CoPd3As2 (11-22) [P-62m], nonmagnetic calculation by DFT-r2SCAN -> E_surf 1.00 J/m²
TiMo6S8 [R-3] by DFT-PBEsol -> ΔE_f -0.81 eV/atom
NbVO5 [Pnma] by DFT-r2SCAN -> mass per unit volume 3.22 g/cm^3, energy above the convex hull of competing phases -35 meV/atom, energy of cohesion 6.33 eV/atom
Ba2Ni3Ir5 [Pmc21] by DFT-r2SCAN -> calculated energy band gap 0.00 eV
ScZr2O3 [P-62m] by DFT-r2SCAN -> mass per unit volume 5.98 g/cm^3, energy above the convex hull of competing phases 164 meV/atom, energy of cohesion 6.90 eV/atom, D(E_F) 0.35 per eV per atom
BaMg2In2N4 [C2/m] by DFT-r2SCAN -> V/N 15.5 A^3/atom
HgBeO2 [P1] by r2SCAN+rVV10 -> calculated smallest direct band-gap energy E_g,dir 1.61 eV
Sr3CaRu2H12 [P-4m2] by DFT-r2SCAN -> bulk modulus B_0 54 GPa
TiSn3Sb5 [Pmmm] by r2SCAN+rVV10 -> V/N 27.1 A^3/atom
Cr4Ge3 [C2/m] by DFT-r2SCAN -> max. atomic moment 3.44 Bohr magnetons, saturation magnetization 0.00 T, absolute spin polarisation at the Fermi level 0.00 %, ferromagnetic stabilization energy relative to the lowest competing magnetic order -401.3 meV per magnetic atom
W4Tc [P42/mmc] by DFT-r2SCAN -> ΔE_f 0.07 eV/atom
KCr3O8 [P21/c] by r2SCAN+U -> max. atomic moment 2.32 Bohr magnetons, saturation magnetization 0.00 T, ferromagnetic stabilization energy relative to the lowest competing magnetic order -16 meV per magnetic atom